methylated amorphous SiO₂ as a model for SiOCH, with 2.8 Si–CH₃ nm⁻² and 1.4 OH nm⁻², reaction O-[C3H9Si]* + Ru(acac)2(CO)2 → O-Ru(acac)(CO)2* + [C3H9Si]acac (Ru(acac)2(CO)2 = bis(acetylacetonato)dicarbonylruthenium) at a full inhibitor layer of (dimethylamino)trimethylsilane (bound by SiMe3(NMe2) + H* → SiC3H9* + C2H7N; 0.7 per nm²), in-plane cell area 1.45 nm², pressure of the gas 10 Pa / transition-state theory on ωB97M-V//r2SCAN+rVV10 (remark: not checked against measurements; one patch of a glass that a learned potential made; the slab may have a lower form; with estimated vibrations) / log10 of the net rate per site in s⁻¹ at 150 °C, for this reaction in the absence of competing ones -29.2 / log10 of the net rate per site in s⁻¹ at 250 °C, for this reaction in the absence of competing ones -24.2 / log10 of the net rate per site in s⁻¹ at 350 °C, for this reaction in the absence of competing ones -20.8